Calculated properties

Q: What does r2SCAN ΔSCF on r2SCAN+rVV10 geometries give for an O atom (bonded to C; O-C 1.14 Å; one of 3 alike) of intact adsorbed Mo(CO)6 on bare Pd(111) (coverage 0.95 per nm²) (remark: its lab check passed, but had no case like this; at best metastable, as a reacted form is lower; a charge-transfer final state, so the main line may lie higher)?
A: The BE(O 1s) relative to the Fermi edge with single-line experimental calibration is 532.39 eV.

Task: estimate the HISS result for Sn<sub>In</sub>–V<sub>Zn</sub> in InGaZnO<sub>4</sub> in P2/m (with an ordered cation distribution, In sublattice site surrounded by 6 O at 2.19 Å on average, net spin moment 1 μB when the charge is 0 and 0 μB when it is -1) (remark: one charge is never the lowest (negative U); such values missed their lab check).
Answer: FWHM at 0 K of the luminescence from electron capture by a centre of charge 0 0.50 eV

Task: estimate the harmonic transition-state theory on optB88-vdW//rev-vdW-DF2 result for the reaction SiH4* + Cl* → SiH3* + HCl* on Ru/Si-terminated CsCl-type RuSi(110) precovered with 7.2 Cl per nm² (in-plane cell area 0.97 nm²) (remark: the same calculation in rev-vdW-DF2 missed its lab check on clean surfaces' barriers; the surface itself rearranges; the layer rearranges into a higher form than its reference, and a lower one may exist).
Answer: log10 of the forward rate constant in site⁻¹ s⁻¹ at 200 °C and unit coverages 4.6, log10 of the forward rate constant in site⁻¹ s⁻¹ at 300 °C and unit coverages 6.1 and log10 of the forward rate constant in site⁻¹ s⁻¹ at 400 °C and unit coverages 7.2

Task: estimate the DD-PBE0 on HSE06 geometries result for Si<sub>In</sub>–H<sub>i</sub> in InP (charge +1, spin 1/2, about C3v symmetry, nucleus: In with 4 P at 2.54 to 2.55 Å, 2.55 Å from the atom with the most spin, mean of 3 alike) (remark: this charge is never the stable one).
Answer: net unpaired spin inside the atomic Voronoi polyhedron 0.004 electrons

Q: What does r2SCAN give for one C atom captured by the Mo monovacancy in Mo<sub>3</sub>Si in Pm-3n (C with 1 Si and 5 Mo neighbors)?
A: The Bader charge on C is -1.52 e and the Bader atomic volume of carbon is 11.4 Å3.

Q: What does r2SCAN+rVV10 give for the reaction Si-C + CH3OH → Si-OCH3 + H-C of one molecule with one Si-C bond in amorphous hydrogenated silicon carbide (a-SiC:H) containing 42 at.% hydrogen (Si<sub>40</sub>C<sub>44</sub>H<sub>60</sub> model) (site: one bond selected for low TS energy, length: 1.88 Å, attacked Si neighbours: 4 C, leaving C neighbours: 4 Si, angles to the bond at C: 85°, 119°, 137°) (remark: the glass is a bond-switching model)?
A: The computed E<sub>g</sub> (Γ point, unreacted cell without the molecule) is 2.92 eV and the computed Γ–Γ gap of the periodic cell at the reactant-complex geometry is 2.93 eV.

Task: estimate the r2SCAN result for an O atom (of a hydroxyl; neighbours Ga at 1.90 Å (which has 4 O), In at 2.25 Å (6 O), Zn at 2.25 Å (5 O); H at 0.970 Å; 0.97 Å from the defect) at an O vacancy holding two H (charge +2; as one H on metal and a hydroxyl; the missing O was bonded to 1 In, 2 Ga and 1 Zn; nearest metals Ga at 1.8 Å, Ga at 2.3 Å, In at 2.4 Å, Zn at 2.8 Å and Ga at 3.4 Å) in amorphous InGaZnO_x (In/Ga/Zn molar ratio 2/3/1) (remark: not checked against measurements; a learned potential made the glass; without the cell's charged background, about 0.2 eV higher per unit of positive charge; with the core hole its sign may differ).
Answer: ΔE<sub>B</sub>(O 1s, initial state) with respect to the pristine-film O average 1.59 eV and O 1s binding energy shift without final-state effects, relative to the same atom in the absence of the defect 2.14 eV

Q: What does RPBE//rev-vdW-DF2 give for the reaction H<sub>2</sub>O* + F* → HF* + OH* on Al/Cu-terminated θ-CuAl<sub>2</sub>(101) (remark: a lower minimum lies just before the saddle)?
A: The ΔE‡ from the separately adsorbed reactants is 0.65 eV.

Q: What does RPBE + harmonic transition-state theory on rescaled r2SCAN geometries and vibrations give for F<sub>i</sub> diffusion in Ta<sub>2</sub>AlC in P6<sub>3</sub>/mmc (fastest diffusion direction, in the (001) plane, p(HF) = p(H<sub>2</sub>) = 1 bar, assuming a dilute solution and no compound formation) (remark: not checked against measurements; one saddle of the network is mostly a move of host atoms, with an assumed prefactor)?
A: The log10 P (permeability in atoms/m/s, T = 100 °C) is -13.2, the log10 P (permeability in atoms/m/s, T = 400 °C) is 0.6 and the log10 P (permeability in atoms/m/s, T = 800 °C) is 7.0.

Q: What does rev-vdW-DF2 give for the band of the rock of CH3 bonded to Si (the highest in wavenumber of 3 such; 2 modes per cell) at the reacting site after the step O-H* + SiMe3(NC4H8) → O-SiMe2(NC4H8)* + CH4 on OH-terminated amorphous SiO<sub>2</sub> (4.1 OH nm⁻²) (in-plane cell area of 1.5 nm²) (remark: not checked against measurements; one small patch, and a learned potential made the glass; the product may have lower forms)?
A: The integrated IR absorption intensity per cell, polarised along the surface normal is 24 km/mol.

Q: What does RPBE//r2SCAN+rVV10 give for the etch step (*N)(*O)2Si(NH2) + HF(g) → (*N)(*O)2SiF + NH3(g) (HF replacing NH2, with a neighbouring group of the surface as the proton's relay) on amorphous Si<sub>2</sub>N<sub>2</sub>O terminated with 1.7 NH<sub>2</sub>, 3.4 OH and 3.4 NH groups per nm² (at the Si atom initially bonded to two O (1.63, 1.64 Å) and two N (1.71, 1.72 Å), 1.71 Å bond cleaved, 1.18 nm² surface cell) (remark: r2SCAN+rVV10 missed its lab check on barriers; its edge-sharing tetrahedra may be unusually reactive; one patch of a glass that a learned potential made; one site of one small amorphous model; the surface is metastable, as it has a lower form)?
A: The reaction barrier measured from the adsorbed initial state is 1.00 eV, the E<sub>TS</sub> (relative to separated reactants) is 0.39 eV and the backward barrier from the surface-bound products is 1.43 eV.

Task: estimate the ωB97M-V/SMD//B3LYP-D4 result for Ge–Si bond scission in aqueous Ge(SiH<sub>3</sub>)<sub>3</sub>-SiH<sub>3</sub>, a molecular model of SiGe, by H2O with the aid of H<sub>3</sub>PO<sub>4</sub> (3 more waters included explicitly, 1 mol dm⁻³ etchant, proceeds directly with no adduct) (remark: this method missed its lab check).
Answer: G<sub>rel</sub> of the reactant complex (RC) at 25 °C, with the infinitely separated reactants set to zero 34.2 kJ mol⁻¹, Gibbs free energy of the transition state (Ge–O formation, Ge–Si cleavage and H transfer) relative to the separated reactants at 25 °C 199.2 kJ mol⁻¹ and G<sub>rel</sub> of the product complex (25 °C, reference: infinitely separated reactants) 48.3 kJ mol⁻¹

Q: What does r2SCAN give for a free-standing 0.52 nm thick (010) film of PdSi in Pnma (3 atomic layers, 300 K, current along [100]) (remark: not checked against measurements)?
A: The ballistic conductance per unit width at E − E<sub>F</sub> = -0.2 eV is 2.12 G₀/nm, the ballistic conductance per unit width at E − E<sub>F</sub> = -0.1 eV is 2.31 G₀/nm, the ballistic conductance per unit width at E − E<sub>F</sub> = +0.1 eV is 2.93 G₀/nm and the ballistic conductance per unit width at E − E<sub>F</sub> = +0.2 eV is 3.48 G₀/nm.

Q: What does r2SCAN give for the point defect As<sub>Hf</sub> in m-HfO<sub>2</sub> (in the q = +1 charge state)?
A: The distance between As and its 4th closest O neighbour is 1.89 Å, the spring constant along the line from arsenic to the 4th closest oxygen atom is 3.6 eV/Å², the distance between As and its 5th closest O neighbour is 1.92 Å, the spring constant along the line from arsenic to the 5th closest oxygen atom is 2.5 eV/Å², the distance between As and its 6th closest O neighbour is 2.02 Å and the spring constant along the line from arsenic to the 6th closest oxygen atom is -2.5 eV/Å².

Q: What does r2SCAN-D4/SMD//B3LYP-D4 give for the aqueous cleavage of the Si-O bond of Si(OH)3-OAs(OH)2 (a cluster model of arsenic-doped oxide) by H3PO4 with H3O⁺ (3 further explicit waters, etchant at 1 mol/L, its parts already together, associative path) (remark: this method missed its lab check)?
A: The free energy of activation ΔG<sub>act</sub> (25 °C, max. rise from reactants or any prior minimum) is 49.4 kJ mol⁻¹ and the per-bond log10 TST rate (rate in s⁻¹) for 1 M preassociated etchant at T = 25 °C is 4.1.

Task: estimate the HSE06 on r2SCAN+rVV10 geometries result for a bilayer of boron phosphide on WSSe (Se-W-S from the bottom) in AbA Cb stacking (sites labeled bottom to top, uppercase for anions and lowercase for cations, strained to the same lattice parameter) (remark: not checked against measurements).
Answer: computed bandgap energy 1.35 eV

Q: What does optB88-vdW on rev-vdW-DF2 geometries give for an ordered monolayer of the thiol C10H5F17S (R-SH → RS* + ½ H2, R = 1H,1H,2H,2H-perfluorodecyl) on bare NiAl(110) surface (remark: not checked against measurements; a small difference, which magnifies errors)?
A: The reaction energy per additional molecule as coverage goes from 2.47 to 2.89 nm⁻² (negative if favourable) is -2.6 eV and the reaction energy per additional molecule as coverage goes from 2.89 to 3.46 nm⁻² (negative if favourable) is -2.1 eV.

Task: estimate the r2SCAN+rVV10 result for the reaction WF6 → WF5* + F* (dissociative adsorption) on bare Ti(0001) (1.19 nm² cell) (remark: not checked against measurements; may bind too weakly, as it quenches the slab's magnetism in r2SCAN+rVV10; r2SCAN+rVV10's magnetism here may be an artefact).
Answer: E<sub>ads</sub> of the unreacted molecule (negative = bound) -2.56 eV

Q: What does r2SCAN give for substitutional Mg on Si sites at the (112)[1-10] symmetric tilt grain boundary of C11b-WSi<sub>2</sub> (replacing Si at the most open boundary site, coverage of one solute atom per 0.82 nm²) (remark: not checked against measurements)?
A: The solute binding energy relative to a substitutional site in bulk WSi<sub>2</sub>, negative if bound is -0.23 eV.

Q: What does rev-vdW-DF2 give for the reaction AlH3(N(CH3)3)* → AlH3* + N(CH3)3* on Al-terminated Al3Ti(110) precovered with 15.0 F per nm² (in-plane cell area 1.4 nm²) (remark: the surface itself rearranges; counts from the reactant's rearranged layer; may include a further rebuilding of the surface)?
A: The stretched Al-N bond length in the TS geometry (bond breaking) is 2.81 Å, the rigid-slab imaginary frequency at the first-order saddle point, given as a positive number is 134 cm-1, the q<sub>Bader</sub>(ads) at the TS is 0.12 e and the ZPE correction to the forward barrier is -0.03 eV.

Task: estimate the RPBE on rescaled r2SCAN geometries result for interstitial S in Ta in P42/mnm (most stable site, S next to 7 Ta, S taken from H2S with release of H2) (remark: not checked against measurements).
Answer: heat of solution without zero-point correction 0.03 eV and impurity solution energy after r2SCAN zero-point correction -0.04 eV

Q: What does r2SCAN+rVV10 give for the reaction H2O(g) → OH* + H* (dissociative adsorption; OH goes to the Ga atom and H to the As atom) at two bonded surface atoms (bare Ga and bare As) on clean cation-polar (A) GaAs(111)-2×2 surface (A = 1.66 nm² per surface cell)?
A: The transition-state interatomic distance of the O–Ga bond made in the reaction is 1.93 Å, the transition-state interatomic distance of the H–As bond made in the reaction is 1.63 Å, the TS bond length of the O–H bond that is cleaved is 1.56 Å and the lower limit of the transition-state imaginary frequency is 909 cm-1.

Q: What does ωB97M-V/SMD//B3LYP-D4 give for the first intermediate in the aqueous cleavage of the Zr-O bond of Zr(OSiH3)2(OH)-OSiH3 (a cluster model of a silicate of Zr) by HF2⁻ (3 further explicit waters, etchant at 1 mol/L, a path on which the metal first binds the new group; at this point: with the bond whole and a new group other than water on the metal)?
A: The Zr–O(leaving group) Wiberg bond index is 0.79, the net atomic charge of the zirconium centre from intrinsic atomic orbitals is 1.73 e, the net atomic charge of the leaving O from IAO population analysis is -0.94 e and the Zr-F Wiberg bond order (new bond) is 0.61.

Q: What does binary-encounter-Bethe (BEB) theory on G0W0 levels//ωB97X-D3(BJ) give for gaseous Ta(OMe)4 (name: tetramethoxotantalum) (remark: not checked against measurements)?
A: The maximum total electron ionization cross section σ<sub>max</sub> is 25.2 Å² and the electron energy at the ionization cross section maximum is 80 eV.